Calculated properties

[r²SCAN+U] MnLa3O6 [Cmc21]: ratio of bulk to shear moduli (K/G) = 2.40, longitudinal speed of sound = 5.30 km/s, shear-wave speed cs = 2.74 km/s, Debye sound velocity vD = 3.07 km/s, Debye temperature TD = 363 K, lower limit of lattice thermal conductivity = 0.95 W/m·K
[DFT-r2SCAN] PtZr6Si2 [P-62m]: L* (CIELAB colour) = 79, color coordinate a* = -1, CIELAB yellow-blue coordinate b* = 4, C* = 4